{"formula": "CaCd3", "sg": "Pm-3m, #221", "case": "neutral Cd interstitial, supercell of 32 atoms", "xc": "r²SCAN", "largest displacement of a host atom [Å]": 0.774}